DFT results

monolayer CuInP2S6 in the CuInP2S6-type structure, biaxially strained by -4%, polar distortion removed, polar-phase cell retained by r2SCAN (remark: not checked against measurements) => energy relative to the polar form 148.00 meV per 10-atom cell